amorphous InGaZnO4 of low density (4.75 g/cm³), O atom (bonded to 3 In and 1 Ga at 1.87 to 2.42 Å), defect-free, quenched sample 1 | r2SCAN meta-GGA (remark: such values missed their lab check; a learned potential made the glass) | C_Q (e²qQ/h) of ¹⁷O 4.94 MHz | EFG asymmetry parameter η 0.56